[r2SCAN on HSE06 geometries] rock-salt magnesia, boron-hydrogen pair (B_Mg–Hᵢ), charge +1, spin 1/2, about Cs symmetry, nucleus: Mg with 6 O at 2.07 to 2.12 Å, 4.69 Å from the atom with the most spin (remark: this charge is never the stable one): quadrupole coupling eQVzz/h of ²⁵Mg = 2.93 MHz, net spin on the atom (in its Voronoi cell) = 0.014 electrons